compound, symmetry, case, functional, refractive index n at 589 nm (below the direct band gap), birefringence at 589 nm (if below the direct band gap)
monoclinic C₄₀Si₃₉Ti, Pm, "gap: HSE06, wavelength: 589, thickness: 500", "r²SCAN with independent particles and HSE06's gap, at 589 nm", 2.63, 0.048